amorphous In-Ga-Zn oxide (In:Ga:Zn = 4:2:3), O atom (bonded to 3 In and 1 Zn at 1.94 to 2.28 Å), defect-free, quenched sample 4 by HSE06 on r²SCAN geometries (remark: such values missed their lab check; a learned potential made the glass) => quadrupole coupling C_Q of ¹⁷O 1.85 MHz
amorphous InGaZnO4 quenched at 270 K/ps, O atom (bonded to 1 In, 1 Ga and 1 Zn; 3.10 Å from the defect) at an O vacancy (charge 0; the missing O was bonded to 1 In, 1 Ga and 2 Zn; nearest metals Zn at 1.8 Å, Ga at 1.9 Å, In at 2.0 Å, Zn at 2.5 Å and Zn at 3.7 Å) by r2SCAN meta-GGA (remark: such values missed their lab check; a learned potential made the glass; the sign means little, as η is near 1) => quadrupole coupling C_Q of ¹⁷O -4.04 MHz, field-gradient asymmetry η 0.93